{"formula": "BaMg2In2", "sg": "#139", "xc": "r2SCAN meta-GGA", "total magnetic moment per atom [μB per atom]": 0.0}
{"formula": "Mg7TiV8O16", "sg": "P-1", "xc": "HSE06 hybrid DFT", "total magnetic moment per atom [μB per atom]": 0.0}
{"formula": "Na6Sr18CdRu5O36", "sg": "P-3", "xc": "r2SCAN meta-GGA", "remark": "the magnetic order is undecided", "total magnetic moment per atom [μB per atom]": 0.2}
{"formula": "MnRuP", "sg": "#62", "xc": "r2SCAN meta-GGA", "total magnetic moment per atom [μB per atom]": 0.0}
{"formula": "TmAsS", "sg": "#62", "xc": "r2SCAN meta-GGA", "remark": "4f moments left out", "total magnetic moment per atom [μB per atom]": 0.0}
{"formula": "TmRh4Ge2", "sg": "#62", "xc": "r2SCAN meta-GGA", "remark": "4f moments left out", "total magnetic moment per atom [μB per atom]": 0.0}
{"formula": "LaSc2N3", "sg": "#164", "xc": "HSE06 hybrid DFT", "total magnetic moment per atom [μB per atom]": 0.0}
{"formula": "Ta3Nb2B6", "sg": "#65", "xc": "r2SCAN meta-GGA", "total magnetic moment per atom [μB per atom]": 0.0}
{"formula": "Be16Si15CAs32", "sg": "#82", "xc": "r²SCANh", "total magnetic moment per atom [μB per atom]": 0.0}
{"formula": "Sc4ZrN5", "sg": "#71", "xc": "r2SCAN meta-GGA", "total magnetic moment per atom [μB per atom]": 0.0}
{"formula": "tetragonal LaVO4", "sg": "I41/amd", "xc": "HSE06 hybrid DFT", "total magnetic moment per atom [μB per atom]": 0.0}
{"formula": "ThCu2Sn2", "sg": "#129", "xc": "r2SCAN meta-GGA", "total magnetic moment per atom [μB per atom]": 0.0}
{"formula": "Ti4NbNi4P4", "sg": "#87", "xc": "r2SCAN meta-GGA", "total magnetic moment per atom [μB per atom]": 0.0}
{"formula": "SrPtTeO6", "sg": "P312", "xc": "r²SCANh", "total magnetic moment per atom [μB per atom]": 0.0}
{"formula": "Ba7Fe7F34", "sg": "#12", "xc": "r2SCAN meta-GGA", "remark": "the magnetic order is undecided", "total magnetic moment per atom [μB per atom]": 0.1}
{"formula": "2H-CuAlO2", "sg": "P63/mmc", "xc": "r2SCAN meta-GGA", "total magnetic moment per atom [μB per atom]": 0.0}
{"formula": "BaCoTeO6", "sg": "#149", "xc": "r²SCANh", "remark": "the magnetic order is undecided", "total magnetic moment per atom [μB per atom]": 0.0}
{"formula": "Hg7Zn24GeSe32", "sg": "#8", "xc": "HSEsol", "total magnetic moment per atom [μB per atom]": 0.0}
{"formula": "Ag2BeSnS4", "sg": "#82", "xc": "r²SCAN+rVV10", "total magnetic moment per atom [μB per atom]": 0.0}
{"formula": "BaPdZn", "sg": "P63/mmc", "xc": "DFT-LDA", "total magnetic moment per atom [μB per atom]": 0.0}
{"formula": "La16Si11Sb", "sg": "P-4", "xc": "r2SCAN meta-GGA", "total magnetic moment per atom [μB per atom]": 0.0}
{"formula": "Rh6CdSi3As", "sg": "#187", "xc": "r2SCAN meta-GGA", "total magnetic moment per atom [μB per atom]": 0.0}
{"formula": "Cd4SeS3", "sg": "#215", "xc": "r²SCAN+rVV10", "total magnetic moment per atom [μB per atom]": 0.0}
{"formula": "Gd12Nb3AsO28", "sg": "C2/m", "xc": "r2SCAN meta-GGA", "remark": "the magnetic order is undecided", "total magnetic moment per atom [μB per atom]": 0.0}
{"formula": "NiSc24Se24S23", "sg": "#1", "xc": "r2SCAN meta-GGA", "total magnetic moment per atom [μB per atom]": 0.0}
{"formula": "CuScTi9N9", "sg": "#2", "xc": "r2SCAN meta-GGA", "total magnetic moment per atom [μB per atom]": 0.0}
{"formula": "Li3Ta7O19", "sg": "#176", "xc": "HSE06 hybrid DFT", "total magnetic moment per atom [μB per atom]": 0.0}
{"formula": "Sc4Pb2C", "sg": "#139", "xc": "r2SCAN meta-GGA", "total magnetic moment per atom [μB per atom]": 0.0}
{"formula": "Na2SnSe3", "sg": "#14", "xc": "HSE06+D3", "total magnetic moment per atom [μB per atom]": 0.0}
{"formula": "Ge2TeSe", "sg": "R-3m", "xc": "r2SCAN meta-GGA", "total magnetic moment per atom [μB per atom]": 0.0}
{"formula": "BaTm2ZnO5", "sg": "#62", "xc": "HSE06 hybrid DFT", "remark": "4f moments left out", "total magnetic moment per atom [μB per atom]": 0.0}
{"formula": "Th3Co2Si3", "sg": "Cmcm", "xc": "r2SCAN meta-GGA", "total magnetic moment per atom [μB per atom]": 0.0}